Q: What does r2SCAN+SOC give for NbCr2C2 (R-3m) (+1.5% uniaxial strain along [1-100])?
A: The density of states within about 0.2 eV of the Fermi level is 0.914 states/eV per atom and the energy relative to the unstrained cell is 2.537 meV/atom.

Q: What does PBEsol give for Sc2Al3AgSe8 (No. 44)?
A: The shear modulus (Hill average) is 21.42 GPa, the Young's modulus (Hill average) is 58.20 GPa, the highest zone-centre vibration of the computed cell is 349.6 cm⁻¹, the energy of mixing from Sc5AgSe8 and Al5AgSe8 in the F-43m structure is 14.34 meV/atom, the Poisson's ratio (Hill average) is 0.358 and the longitudinal speed of sound in a polycrystal is 4.522 km/s.

Q: What does PBEsol give for RbKPtC2 (No. 156) (remark: doubtful)?
A: The static permittivity is 15.

Q: What does r2SCAN+D3(BJ) give for LaHF2 (No. 160)?
A: The energy of formation is -3.1 eV/atom.

Task: estimate the vdW-DF-C09 result for NiAu2In (No. 123) (keeping the PdAu2In lattice).
Answer: net moment 0.0 μB/atom

Task: estimate the HISS result for Sr2SiSe5 (Cm).
Answer: volume 28 Å³/atom

Task: estimate the LDA result for B2S3 (No. 36) (uniaxial [100] strain of -0.5%).
Answer: energy relative to the unstrained cell 0.213 meV/atom and uniaxial stress, positive in tension -0.907 GPa

Q: What does TM give for SnGeSi4 (No. 156)?
A: The energy of formation is 0.1 eV/atom.